Simulation summary

At the N12 level, Sc6ZnCd4Si (Amm2) (remark: doubtful: it includes the strain energy of another functional's geometry) shows a ΔE_mix vs. Cmmm Sc6Zn5Si and Cmmm Sc6Cd5Si of 20.62 meV/atom.